Simulation summary

Crystal	Symmetry	Theory	Result
Eu1 N2 Y1	#123	r²SCAN	mean atomic volume 15.3 Å³ per atom
Cd1 Ga1 In1 S4	#160	r2SCAN+rVV10	bulk modulus B0 41 GPa
Br4 Na1 Pd1	#14	r2SCAN+rVV10	E_f -0.78 eV atom⁻¹
Cl6 Cr1 Mn2	#58	r2SCAN+U	ρ 3.04 g/cc
Ca1 Li2 O4 Si1	#121	TASK	calculated TASK band gap indirectness (E_dir − Eg) 0.08 eV
ordered Cs₀.₅Na₀.₅LaO₂	#4	r2SCAN+rVV10	magnetic moment 0.00 μ_B/atom
Cu2 O3 Ti1	#11	HSE06	calculated bandgap energy 2.28 eV
As2 Fe1 K1	#11	r²SCAN	magnetic moment 0.00 μ_B/atom